Simulation summary

Task: estimate the harmonic transition-state theory on rev-vdW-DF2 result for the dissociation of adsorbed CO into C and O adatoms on Mo(110) with 10.7 preadsorbed F atoms per nm² (slab area 1.12 × 10⁻¹⁴ cm² per cell) (remark: this method missed its lab check on clean surfaces' barriers; the layer has a lower arrangement that the search missed; any barrier to entering the layer is left out).
Answer: common logarithm of the reaction probability per surface collision from the gas phase at 300 °C, layer blocking not included -0.3

Q: What does harmonic transition-state theory on RPBE//rev-vdW-DF2 give for the reaction Rh(acac)(cod)* → Rh(cyclo[CCH2CH2CHCHCH2CH2CH])(acac)* + H* on Rh(211) precovered with 1.1 acac per nm² (1.78 nm² cell, acac: acetylacetonate, cod: 1,5-cyclooctadiene) (remark: may be too fast, as any rise to the separated fragments isn't counted)?
A: The common logarithm of the reaction probability per surface collision from the gas phase at 300 °C, layer blocking not included is -10.7.

Q: What does harmonic transition-state theory on RPBE//rev-vdW-DF2 give for the reaction Ru(C6H6)(chd)* → Ru(chd)* + C6H6* on Ru(10-15) precovered with 5.9 CO per nm² (1.69 nm² cell, chd: 1,3-cyclohexadiene) (remark: the barrier may be too high, as the path starts above the reactants' lowest state; any barrier to entering the layer is left out; may be too fast, as any rise to the separated fragments isn't counted)?
A: The common logarithm of the reaction probability per surface collision from the gas phase at 300 °C, layer blocking not included is -9.8.